{"formula": "AgNCO", "sg": "Cm", "xc": "SevenNet-l3i5 (machine-learned potential)", "remark": "doubtful: it includes the strain energy of another functional's geometry", "E − E(Cmcm ordering) [meV per atom]": 25.18}
{"formula": "CdO", "sg": "Fm-3m", "case": "-0.8% biaxial strain in the (001) plane", "xc": "r²SCAN", "DOS within ~0.2 eV of EF [states/eV per atom]": 0.040, "strain energy Es [meV per atom]": 1.275, "avg. in-plane stress (+ = tension) [GPa]": -1.925}
{"formula": "CuZnAs", "sg": "P63mc", "case": "-4.5% biaxial strain in the (11-20) plane", "xc": "SCAN+rVV10", "theoretical band gap Eg [eV]": 0.00}
{"formula": "Ta2MnIn", "sg": "P4/mmm", "xc": "AM05", "remark": "doubtful: differences from other cells or methods may come from unequal k-meshes, smearings or other settings", "arithmetic mean of the Voigt and Reuss shear moduli [GPa]": 73.26, "E_Hill [GPa]": 192.9, "elastic constant C44 [GPa]": 54.25}
{"formula": "YGe2", "sg": "I41/amd", "case": "(001) in-plane biaxial strain of +1%", "xc": "GGA-PBEsol", "DOS within ~0.2 eV of EF [states/eV per atom]": 0.330, "strain energy Es [meV per atom]": 1.979, "avg. in-plane stress (+ = tension) [GPa]": 1.483}
{"formula": "Ba2CuOsO6", "sg": "I4/m", "case": "-3% biaxial strain in the (001) plane", "xc": "r²SCAN", "DOS within ~0.2 eV of EF [states/eV per atom]": 0.549, "degree of spin polarisation around EF [%]": 62.46, "maximum site-projected spin moment [Bohr magnetons]": 1.012}
{"formula": "SrAsH", "sg": "R3m", "case": "(0001) in-plane biaxial strain of +1.5%", "xc": "r2SCAN-L", "electron effective mass m* [m₀]": 0.40}
{"formula": "ScTi2VO6", "sg": "R3", "case": "R3 order with 62% unlike pairs", "xc": "GGA-PBEsol", "magnetic moment per atom [μ_B/atom]": 0.19}